Formula  Space group  Case  Method  Result
triclinic Ag₄Ta₂AsPO₁₂  P1  -  DFT (PBEsol)  vt (polycrystal) 1.887 km s⁻¹; θD from the mean sound velocity 262.0 K
Zr4V3CrGe4  C2/m  at 5 GPa  DFT (PBEsol)  softest optical mode frequency at q = 0 (negative if unstable) -30.14 cm-1